Simulation summary

We ran DFT-r2SCAN on zirconium monocarbide in Fm-3m (tensile axis ∥ [100], all other σ_ij = 0) (remark: past the first instability in r2SCAN) and found that its smallest zirconium–carbon separation at maximum stress between atoms that were neighbours at zero strain is 2.3 Å and its max. Zr-C interatomic distance at max. stress (zero-strain neighbor list) is 2.83 Å.